DFT results

formula  system  method  remark  molecular adsorption energy (negative if bound) [eV]
α-cristobalite SiO2(101) with 4.9 single silanols per nm²  tricarbonyl(trimethylenemethane)ruthenium adsorbed, 1.63 nm² cell  ωB97M-V//r2SCAN+rVV10  not checked against measurements  -0.59
clean (110) surface of tungsten  Hf(NO3)4 adsorbed on a full inhibitor layer of butanethiol (bound by BuSH → C4H9S* + ½ H2; 6.1 per nm²), A = 1.48 nm² per cell  r2SCAN+rVV10  not checked against measurements; the adsorbed precursor is ionized, so this holds only at about one per cell  -0.85
clean TiN(100)  MoCl5 adsorbed on a full inhibitor layer of 1-octanethiol (bound by OctSH → C8H17S* + ½ H2; 5.6 per nm²), less one molecule per cell,, A = 1.78 nm² per cell  optB88-vdW//r2SCAN+rVV10  not checked against measurements; the adsorbed precursor is ionized, so this holds only at about one per cell; the reference layer relaxed to a lower form  -1.14
Ru(0001) with O adatoms occupying 25% of the hcp hollow sites in a (2×2) array  methoxo(methyl)bis(methylcyclopentadienyl)hafnium adsorbed, A = 1.01 nm² per cell  RPBE//r2SCAN+rVV10  not checked against measurements; crowded by its periodic images  1.84
unpassivated a-HfO2 slab without adsorbates  tetrakis(dimethylamido)hafnium adsorbed on a full inhibitor layer of aniline (bound by aniline → C6H6N* + H*; 1.7 per nm²), A = 1.19 nm² per cell  rev-vdW-DF2//r2SCAN+rVV10  not checked against measurements; one patch of a glass that a learned potential made  -1.42
clean (111) surface of copper  (cyclopentadienyl)tris(dimethylamido)hafnium adsorbed on a full inhibitor layer of octylphosphonic acid (bound by OctPO3H2 → PC8H18O3* + ½ H2; 5.4 per nm²), A = 1.48 nm² per cell  r2SCAN+rVV10  not checked against measurements  -0.57